DFT results

When the (11-20) surface of CsCoF3 (space group P63/mmc) (12.5 Å film) is calculated with r2SCAN (remark: doubtful: the cell isn't fully relaxed), the largest local magnetic moment (spin contribution) is 2.675 Bohr magnetons.

We ran LDA on orthorhombic CaCu₃O₄ (space group Cmmm) (remark: doubtful) and found that its largest local magnetic moment (spin contribution) is 0.053 Bohr magnetons.

We ran PBEsol+SOC on rhombohedral Mg₂IrInO₆ (space group R3) (remark: not the ground state; doubtful) and found that its largest local magnetic moment (spin contribution) is 0.042 Bohr magnetons.

When S substituting for Cl (site 2 of 2) in RbCl (space group R3m) (7.14% S) is calculated with r2SCAN (remark: doubtful: differences from other cells or methods may come from unequal k-meshes, smearings or other settings), the largest local magnetic moment (spin contribution) is 0.864 Bohr magnetons.

When the (1 1 0) facet of tetragonal MoGeO₄ (space group I4₁md) (6.8 Å film) is calculated with r2SCAN (remark: doubtful), the largest local magnetic moment (spin contribution) is 0.000 Bohr magnetons.

When Hf substituting for Mg in akimotoite (MgSiO3) (space group R-3) (1 in 14) is calculated with DD-r2SCANH (remark: doubtful: differences from other cells or methods may come from unequal k-meshes, smearings or other settings), the largest local magnetic moment (spin contribution) is 1.383 Bohr magnetons.

When cubic CmO₂ (space group Fm3̄m) is calculated with LDA+U, the largest local magnetic moment (spin contribution) is 6.340 Bohr magnetons.

When MnIrCl6 (space group C2) is calculated with rev-vdW-DF2, the largest local magnetic moment (spin contribution) is 3.793 Bohr magnetons.

When cubic Zn₂VO₄ (space group Fd3̄m) is calculated with HSE06, the largest local magnetic moment (spin contribution) is 1.112 Bohr magnetons.

We ran HSE06 on a 2D sheet of monoclinic chromium thiophosphate (space group C2/m) (1 layer) and found that its largest local magnetic moment (spin contribution) is 2.846 Bohr magnetons.

We ran r2SCAN+rVV10 on ZnSi34C35 (space group R3) and found that its largest local magnetic moment (spin contribution) is 0.270 Bohr magnetons.

We ran HISS on monoclinic americium(II) iodide (space group P2₁/c) and found that its largest local magnetic moment (spin contribution) is 6.740 Bohr magnetons.

We ran r2SCAN on cubic Ra₂YOsO₆ (space group Fm3̄m) (remark: not the ground state) and found that its largest local magnetic moment (spin contribution) is 1.611 Bohr magnetons.

When Ir at the Ta position in wolframite-type scandium tantalate (25% Ir) is calculated with HSE06 (remark: doubtful: two programs disagree under PBEsol), the largest local magnetic moment (spin contribution) is 0.980 Bohr magnetons.

We ran PBEsol on CdCr2SnO6 (space group R3) and found that its largest local magnetic moment (spin contribution) is 2.810 Bohr magnetons.

We ran HISS on Ba3NiO5 (space group I4/mcm) and found that its largest local magnetic moment (spin contribution) is 2.140 Bohr magnetons.